With DFT-PBEsol, we obtain for the open step along [11-2] on the (111) surface of CoSi2 (fluorite structure, unreconstructed, terrace ending in a whole Si-Co-Si layer, one layer high, from the vicinal (375) surface with terraces 9.4 Å wide, third lowest-energy edge termination in PBEsol at midway chemical potentials, whose least coordinated atom is Co with 4 neighbours, with 1 fewer Si atom per period than the crystal and its terraces would have) (remark: such dipoles came out smaller than the few measured ones) a step dipole moment per repeat unit (positive when it reduces the work function) of 0.740 D.
Calculations on gaseous CrOF3 (name: trifluorooxochromium) with CCSD(T)//ωB97X-D3(BJ) (remark: not checked against measurements; a large triples correction) yield a vertical IE of 11.28 eV, an adiabatic ionization energy (AIE) of 11.01 eV, a vertical electron affinity of 3.08 eV and an adiabatic electron affinity (EA_a) of 3.80 eV.
With DFT-r2SCAN, we obtain for a free-standing (0001) slab, 0.64 nm thick, of hexagonal Ru (#194) (3 atomic layers thick, top surface covered by an ordered chlorine overlayer at 7.9 atoms nm⁻², T = 300 K, current ∥ [11-20], from atomic-sphere projections) (remark: the adsorbed atoms are so close that they probably repel and overlap) a relative contribution of adsorbed chlorine to the ballistic conductance of 3.4 %, a fraction of the ballistic conductance carried by layer 1 from the top of 36.5 %, a fraction of the ballistic conductance carried by layer 2 from the top of 20.5 % and a fraction of the ballistic conductance carried by layer 3 from the top of 39.6 %.
Calculations on the reaction O-H* + SiMe3(NMe2) → O-SiMe3* + HNMe2 (SiMe3(NMe2) = (dimethylamino)trimethylsilane) on β-phase Si3N4(0001) covered by 6.0 OH and 6.0 NH per nm² (supercell area of 1.50 nm²) with ωB97M-V//r²SCAN+rVV10 (remark: r2SCAN+rVV10 missed its lab check on barriers; a higher saddle may lie on the way; the saddle covers only part of the step; the slab has a lower form) yield an ETS − EIS, with the adsorbed state as initial state (IS) of 0.46 eV and a transition-state energy referenced to the reactants at infinite separation of -0.43 eV.
With scalar-relativistic Hartree-Fock, we obtain for an isolated pair of neutral Cu atoms (lowest electronic state found, head-on collision, by centre-of-mass energy) (remark: not checked against measurements) a r_min at 1000 eV of 0.536 angstrom and a r_min at 3000 eV of 0.383 angstrom.
Calculations on an O atom (bonded to 2 In and 2 Zn; 3.49 Å from the defect) at interstitial H (charge -1; as a hydroxyl; nearest metals Zn at 2.2 Å, Zn at 2.3 Å, In at 2.5 Å, In at 2.6 Å and In at 2.6 Å) in amorphous In-Zn oxide (In:Zn = 1:3) with DFT-r2SCAN (remark: not checked against measurements; a learned potential made the glass; it may ionize in a larger cell; metals trap two of the electrons, and in HSE06 such forms are almost never as stable as charge +1; includes a lasting rearrangement of the glass; without the cell's charged background, about 0.2 eV higher per unit of positive charge; with the core hole its sign may differ) yield an initial-state contribution to the O 1s binding energy shift from the average over O atoms in the defect-free film of 0.28 eV and an initial-state chemical shift of the O 1s XPS binding energy from the same atom's defect-free value of -0.17 eV.
With RPBE//rev-vdW-DF2, we obtain for the reaction SiF2N(CH3)2* → N(CH3)2* + SiF2* on Ru/Si-terminated CsCl-type RuSi(110) (remark: not checked against measurements) a reaction energy for separately adsorbed reactants and products of 0.81 eV.
Calculations on an As vacancy near the interface of Al2O3 on cation-terminated In0.5Ga0.5As(001) (1.9 Å deep in In0.5Ga0.5As from its bottom cation-terminated (001) interface with Al2O3 (interface 2), site with 2 Ga and 2 In nearest neighbors) with DFT-HSE06 (remark: one site in one model; the defect moves or rebonds away from this site; this method missed its lab check) yield a Fermi-contact term A_iso for In-115, atom of highest spin density, q = +2 of 3483.3 MHz.